DFT results

With r2SCAN shifted to the HSE06 gap, we obtain for monoclinic KSrBP2O8 in Cc, monoclinic a RI at 589 nm (close to the ab-plane normal) of 1.56, a refractive index for 589 nm light polarised at an angle of 9° to the a-axis of 1.57 and a n (E ∥ b, λ = 589 nm) of 1.58.
With r2SCAN+rVV10 shifted to the HSE06 gap, we obtain for Cd4BeTe5 in I-4 a no(589 nm) of 3.06 and a refractive index along the c axis at 589 nm of 3.08.
With r2SCAN shifted to the HSE06 gap, we obtain for monoclinic SrAg2CuF6 in P21/c, monoclinic a refractive index for 589 nm light polarised at an angle of 59° to the a-axis of 1.58, a n (E ∥ b, λ = 589 nm) of 1.61 and a n(589 nm) at 29° from c of 1.61.
Calculations on K2Cd(N3)4 in C2/m with r2SCAN shifted to the HSE06 gap yield a n(589 nm) at 32° from c of 1.48, a n (E ∥ b, λ = 589 nm) of 1.50 and a refractive index for 589 nm light polarised at an angle of 35° to the a-axis of 2.42.
Calculations on triclinic Mg2(SO3)(SO4) in P-1, triclinic with r2SCAN shifted to the HSE06 gap yield a refractive index at 589 nm for light polarized at 26° to b of 1.56, a n(589 nm) at 23° from c of 1.63 and a refractive index for 589 nm light polarised at an angle of 28° to the a-axis of 1.65.
With r2SCAN+rVV10 shifted to the HSE06 gap, we obtain for trigonal CsPbHoCl6 in P312, trigonal a no(589 nm) of 1.77 and a refractive index along the c axis at 589 nm of 1.73.
Calculations on monoclinic NaLiZn2F8 in C2/m, monoclinic with r2SCAN shifted to the HSE06 gap yield a refractive index for 589 nm light polarised at an angle of 36° to the a-axis of 1.56, a n(589 nm) at 41° from c of 2.53 and a refractive index at 589 nm for light polarized at 4° to b of 2.95.
Calculations on monoclinic NaCrF4 in P21/c, monoclinic with r2SCAN+U shifted to the HSE06 gap yield a n(589 nm) at 9° from c of 1.47, a n(589 nm) nearly ⊥ bc of 1.50 and a n (E ∥ b, λ = 589 nm) of 1.50.
Calculations on trigonal FrCe(SO4)2 in P-3, trigonal with r2SCAN+U shifted to the HSE06 gap yield a no(589 nm) of 1.53 and a refractive index along the c axis at 589 nm of 1.54.
With r2SCAN+rVV10 shifted to the HSE06 gap, we obtain for monoclinic Rb3Sc2NpTe6 in C2/m, monoclinic a refractive index at 589 nm normal to the ab plane of 2.67, a refractive index for 589 nm light polarised at an angle of 16° to the a-axis of 3.21 and a refractive index at 589 nm for light polarized at 16° to b of 3.50.
Calculations on monoclinic ZnSnSi2O6 in C2/c, monoclinic with r2SCAN shifted to the HSE06 gap yield a n (E ∥ b, λ = 589 nm) of 1.82, a n(589 nm) nearly ⊥ bc of 1.86 and a n(589 nm) at 10° from c of 1.93.
Calculations on tetragonal ordered In0.5Al0.5Sb in P-4m2, tetragonal with r2SCAN+rVV10 shifted to the HSE06 gap yield a no(589 nm) of 4.39 and a refractive index along the c axis at 589 nm of 4.34.